Computed values

compound & symmetry & case & theory & remark & result \\
\hline
zirconium nitride & Fm-3m & relaxed [111] tensile loading at a fixed hydrostatic pressure of 8 GPa, with the pressurized crystal as the stress and strain reference & r2SCAN & - & true tensile stress (at 1% tensile strain) 3.41 GPa; true tensile stress (at 2.5% tensile strain) 8.58 GPa; true tensile stress (at 5% tensile strain) 17.1 GPa; true tensile stress (at 7.5% tensile strain) 25.7 GPa; true tensile stress (at 10% tensile strain) 34.3 GPa; true tensile stress (at 12.5% tensile strain) 42.7 GPa \\
amorphous InGaZnO4 of low density (5.53 g/cm³) & - & O atom (bonded to 2 In, 1 Ga and 1 Zn; 3.30 Å from the defect) at interstitial H (charge +1; as a hydroxyl; nearest metals In at 2.7 Å, In at 2.8 Å, In at 3.0 Å, Ga at 3.2 Å and Ga at 3.3 Å) & HSE06 on r²SCAN geometries & such values missed their lab check; a learned potential made the glass; includes a lasting rearrangement of the glass; the sign means little, as η is near 1 & quadrupole coupling C_Q of ¹⁷O -3.47 MHz \\